When MnO<sub>3</sub>Pb [Pm-3m] is calculated with r2SCAN, the Curie–Weiss temperature is -20 K.
When CaSr<sub>2</sub>Te<sub>3</sub> [P-3m1] is calculated with HSE06+SOC, the electrical conductivity per relaxation time σ/τ of the undoped material at 900 K is 1.9e-05 ×10¹⁸ per Ω m s.